First-principles data

r²SCAN gives SrZnO₂ (strontium zinc oxide) (#62) a maximum directional lattice thermal conductivity at 300 K from the Boltzmann transport equation with r2SCAN of 6.47 W/mK.
r²SCAN gives wurtzite BeTe (P63mc) (temperature: 300) a maximum directional lattice thermal conductivity at 300 K from the Boltzmann transport equation with r2SCAN of 61.34 W/mK, a r2SCAN-BTE orientationally averaged lattice thermal conductivity at 300 K in the isotopically pure limit of 118.58 W/mK, a four-phonon scattering fraction for heat-carrying modes at 300 K from the Boltzmann transport equation with r2SCAN of 10.4 %, a Λ at κ_cum/κ_L = 0.5 (r2SCAN phonon BTE, 300 K) of 138.3 nm, a lattice thermal conductivity along the a axis at 300 K from the Boltzmann transport equation with r2SCAN of 61.34 W/mK and a lattice thermal conductivity along the b axis at 300 K (BTE, r2SCAN) of 61.34 W/mK.
r²SCAN gives Cs₈TlPb₆BiO₁₂ (#146) (temperature: 300) a maximum directional lattice thermal conductivity at 300 K from the Boltzmann transport equation with r2SCAN of 0.65 W/mK, a r2SCAN-BTE orientationally averaged lattice thermal conductivity at 300 K in the isotopically pure limit of 0.65 W/mK, a four-phonon scattering fraction for heat-carrying modes at 300 K from the Boltzmann transport equation with r2SCAN of 16.2 %, a Λ at κ_cum/κ_L = 0.5 (r2SCAN phonon BTE, 300 K) of 21.9 nm, a lattice thermal conductivity along the a axis at 300 K from the Boltzmann transport equation with r2SCAN of 0.64 W/mK and a lattice thermal conductivity along the b axis at 300 K (BTE, r2SCAN) of 0.64 W/mK.
r²SCAN+rVV10 predicts that InAlP₂ (#115) (temperature: 300) has a maximum directional lattice thermal conductivity at 300 K from the Boltzmann transport equation with r2SCAN of 41.87 W/mK, a r2SCAN-BTE orientationally averaged lattice thermal conductivity at 300 K in the isotopically pure limit of 37.66 W/mK, a four-phonon scattering fraction for heat-carrying modes at 300 K from the Boltzmann transport equation with r2SCAN of 8.4 %, a Λ at κ_cum/κ_L = 0.5 (r2SCAN phonon BTE, 300 K) of 285.2 nm, a lattice thermal conductivity along the a axis at 300 K from the Boltzmann transport equation with r2SCAN of 41.87 W/mK and a lattice thermal conductivity along the b axis at 300 K (BTE, r2SCAN) of 41.87 W/mK.
r²SCAN predicts that BeGaNS (#156) (temperature: 300, grain: 20) has a maximum directional lattice thermal conductivity at 300 K from the Boltzmann transport equation with r2SCAN of 94.66 W/mK, a r2SCAN-BTE orientationally averaged lattice thermal conductivity at 300 K in the isotopically pure limit of 80.33 W/mK, a four-phonon scattering fraction for heat-carrying modes at 300 K from the Boltzmann transport equation with r2SCAN of 3.7 %, a Λ at κ_cum/κ_L = 0.5 (r2SCAN phonon BTE, 300 K) of 157.5 nm, a lattice thermal conductivity along the a axis at 300 K from the Boltzmann transport equation with r2SCAN of 94.66 W/mK and a lattice thermal conductivity along the b axis at 300 K (BTE, r2SCAN) of 94.66 W/mK.
r²SCAN+rVV10 gives MgZnS₂ (#115) (temperature: 300) a maximum directional lattice thermal conductivity at 300 K from the Boltzmann transport equation with r2SCAN of 19.04 W/mK, a r2SCAN-BTE orientationally averaged lattice thermal conductivity at 300 K in the isotopically pure limit of 18.76 W/mK, a four-phonon scattering fraction for heat-carrying modes at 300 K from the Boltzmann transport equation with r2SCAN of 9.7 %, a Λ at κ_cum/κ_L = 0.5 (r2SCAN phonon BTE, 300 K) of 106.2 nm, a lattice thermal conductivity along the a axis at 300 K from the Boltzmann transport equation with r2SCAN of 19.04 W/mK and a lattice thermal conductivity along the b axis at 300 K (BTE, r2SCAN) of 19.04 W/mK.
r²SCAN+rVV10 predicts that tetragonal GeS2 (I-42d) (temperature: 300) has a maximum directional lattice thermal conductivity at 300 K from the Boltzmann transport equation with r2SCAN of 9.38 W/mK, a r2SCAN-BTE orientationally averaged lattice thermal conductivity at 300 K in the isotopically pure limit of 7.36 W/mK, a four-phonon scattering fraction for heat-carrying modes at 300 K from the Boltzmann transport equation with r2SCAN of 10.0 %, a Λ at κ_cum/κ_L = 0.5 (r2SCAN phonon BTE, 300 K) of 37.0 nm, a lattice thermal conductivity along the a axis at 300 K from the Boltzmann transport equation with r2SCAN of 6.01 W/mK and a lattice thermal conductivity along the b axis at 300 K (BTE, r2SCAN) of 6.01 W/mK.
r²SCAN gives Pd3Pt5Se8 (Pm) (temperature: 300, grain: 50) a maximum directional lattice thermal conductivity at 300 K from the Boltzmann transport equation with r2SCAN of 13.50 W/mK, a r2SCAN-BTE orientationally averaged lattice thermal conductivity at 300 K in the isotopically pure limit of 12.13 W/mK, a four-phonon scattering fraction for heat-carrying modes at 300 K from the Boltzmann transport equation with r2SCAN of 10.1 %, a Λ at κ_cum/κ_L = 0.5 (r2SCAN phonon BTE, 300 K) of 157.1 nm, a lattice thermal conductivity along the a axis at 300 K from the Boltzmann transport equation with r2SCAN of 13.41 W/mK and a lattice thermal conductivity along the b axis at 300 K (BTE, r2SCAN) of 10.45 W/mK.
r²SCAN+rVV10 predicts that TlLaSe₂ (#227) (temperature: 300) has a maximum directional lattice thermal conductivity at 300 K from the Boltzmann transport equation with r2SCAN of 1.16 W/mK, a r2SCAN-BTE orientationally averaged lattice thermal conductivity at 300 K in the isotopically pure limit of 1.17 W/mK, a four-phonon scattering fraction for heat-carrying modes at 300 K from the Boltzmann transport equation with r2SCAN of 12.1 %, a Λ at κ_cum/κ_L = 0.5 (r2SCAN phonon BTE, 300 K) of 25.1 nm, a lattice thermal conductivity along the a axis at 300 K from the Boltzmann transport equation with r2SCAN of 1.16 W/mK and a lattice thermal conductivity along the b axis at 300 K (BTE, r2SCAN) of 1.16 W/mK.
r²SCAN+rVV10 predicts that HgTe₄ (#152) (temperature: 300) has a maximum directional lattice thermal conductivity at 300 K from the Boltzmann transport equation with r2SCAN of 0.62 W/mK, a r2SCAN-BTE orientationally averaged lattice thermal conductivity at 300 K in the isotopically pure limit of 0.53 W/mK, a four-phonon scattering fraction for heat-carrying modes at 300 K from the Boltzmann transport equation with r2SCAN of 17.0 %, a Λ at κ_cum/κ_L = 0.5 (r2SCAN phonon BTE, 300 K) of 25.8 nm, a lattice thermal conductivity along the a axis at 300 K from the Boltzmann transport equation with r2SCAN of 0.48 W/mK and a lattice thermal conductivity along the b axis at 300 K (BTE, r2SCAN) of 0.48 W/mK.
Experimentally, Mg2SiO4 (forsterite, Pnma) has a thermal conductivity of 5.12 W/(m K). r²SCAN gives Mg₂SiO₄ (magnesium orthosilicate) (#227) (temperature: 300, grain: 20) a maximum directional lattice thermal conductivity at 300 K from the Boltzmann transport equation with r2SCAN of 33.38 W/mK, a r2SCAN-BTE orientationally averaged lattice thermal conductivity at 300 K in the isotopically pure limit of 34.60 W/mK, a four-phonon scattering fraction for heat-carrying modes at 300 K from the Boltzmann transport equation with r2SCAN of 3.5 %, a Λ at κ_cum/κ_L = 0.5 (r2SCAN phonon BTE, 300 K) of 61.3 nm, a lattice thermal conductivity along the a axis at 300 K from the Boltzmann transport equation with r2SCAN of 33.38 W/mK and a lattice thermal conductivity along the b axis at 300 K (BTE, r2SCAN) of 33.38 W/mK.
r²SCAN predicts that K₂LiVO₄ (#12) has a maximum directional lattice thermal conductivity at 300 K from the Boltzmann transport equation with r2SCAN of 1.32 W/mK.
r²SCAN+rVV10 predicts that AgCuSiTe₃ (#9) (temperature: 300) has a maximum directional lattice thermal conductivity at 300 K from the Boltzmann transport equation with r2SCAN of 1.82 W/mK, a r2SCAN-BTE orientationally averaged lattice thermal conductivity at 300 K in the isotopically pure limit of 1.71 W/mK, a four-phonon scattering fraction for heat-carrying modes at 300 K from the Boltzmann transport equation with r2SCAN of 19.1 %, a Λ at κ_cum/κ_L = 0.5 (r2SCAN phonon BTE, 300 K) of 75.4 nm, a lattice thermal conductivity along the a axis at 300 K from the Boltzmann transport equation with r2SCAN of 1.69 W/mK and a lattice thermal conductivity along the b axis at 300 K (BTE, r2SCAN) of 1.64 W/mK.
r²SCAN+rVV10 predicts that Ga2Te5 (Cmc21) has a maximum directional lattice thermal conductivity at 300 K from the Boltzmann transport equation with r2SCAN of 5.91 W/mK.
When PtSe2 (P-3m1) is measured, the thermal conductivity is 38.9 W/(m K) (in the basal plane, 42 nm thick flake, from Eg mode, optothermal Raman). r²SCAN predicts that PtSe2 (Fd-3m) (temperature: 300) has a maximum directional lattice thermal conductivity at 300 K from the Boltzmann transport equation with r2SCAN of 24.51 W/mK, a r2SCAN-BTE orientationally averaged lattice thermal conductivity at 300 K in the isotopically pure limit of 25.53 W/mK, a four-phonon scattering fraction for heat-carrying modes at 300 K from the Boltzmann transport equation with r2SCAN of 5.6 %, a Λ at κ_cum/κ_L = 0.5 (r2SCAN phonon BTE, 300 K) of 375.8 nm, a lattice thermal conductivity along the a axis at 300 K from the Boltzmann transport equation with r2SCAN of 24.51 W/mK and a lattice thermal conductivity along the b axis at 300 K (BTE, r2SCAN) of 24.51 W/mK.
r²SCAN+rVV10 predicts that Ge2Te3 (P1) has a maximum directional lattice thermal conductivity at 300 K from the Boltzmann transport equation with r2SCAN of 0.57 W/mK.